We ran transition-state theory on rev-vdW-DF2//r²SCAN+rVV10 (no better than guessing on published processes) on the initial uptake of bis(ethylcyclopentadienyl)ruthenium with no inhibitor on clean Ru(0001) vs. β-Si₃N₄(0001) (6.0 OH/nm², 6.0 NH/nm²) (under 10 Pa of precursor) (remark: this method missed its lab check on sticking probabilities; first steps on ideal surfaces, not a film's selectivity; the slab has a lower form; this approach missed its lab check on selectivity; uptake on Ru(0001) may be too high) and found that its log10 of the uptake rate ratio, Ru(0001) versus hydroxyl-terminated Si₃N₄, 150 °C is 22.0, its log10 of the uptake rate ratio, Ru(0001) versus hydroxyl-terminated Si₃N₄, 250 °C is 17.6 and its log10 of the uptake rate ratio, Ru(0001) versus hydroxyl-terminated Si₃N₄, 350 °C is 14.6.